CoPd2Cu3Sn6 (P3m1, #156) was studied in PBEsol, where its DOS near EF (about ±0.4 eV) equals 0.460 states/eV per atom.
HfTi2Ga4 (Immm, #71) (under 8 GPa) was studied in PBEsol, where its DOS near EF (about ±0.2 eV) equals 0.423 states/eV per atom.
CoAg2Cu3Sn6 (P3m1, #156) was studied in MACE-MPA-0 (machine-learned potential), where its c44 equals 29.81 GPa, its νH equals 0.339, its polycrystalline longitudinal sound velocity equals 3.511 km s⁻¹, its transverse wave speed cT in a polycrystalline solid equals 1.733 km s⁻¹ and its elastic-constant Debye temperature TD equals 211.9 K.
Within PBEsol, MgZrPt4Ga2 (Amm2, #38) (biaxially strained by +2% in the (001) plane) is found to have a DOS near EF (about ±0.2 eV) of 0.362 states/eV per atom, an E(ε) − E(0) of 7.963 meV atom⁻¹ and an average in-plane stress (tensile positive) of 3.938 GPa.
HfVSeTe3 (Pm, #6) (fixed HfNbSeTe3 cell) was studied in optB86b-vdW, where its net spin moment equals 0.22 Bohr magnetons per atom.
An isolated sheet of ordered InSe0.5S0.5 was studied in r2SCAN, where its mean nearest-neighbor separation equals 2.590 Å, its thickness t measured between outermost atomic centres equals 5.232 Å, its cell length a equals 3.958 Å and its mean distance d_avg of the 4 nearest atoms from the In site equals 2.642 Å.
AuNiP (P4/nmm, #129) (fixed RhNiP cell) was studied in WC, where its calculated electronic band gap equals 0.00 eV.
Ca8Ni3Pb (Pm, #6) was studied in PBEsol, where its DOS near EF (about ±0.4 eV) equals 0.847 states/eV per atom.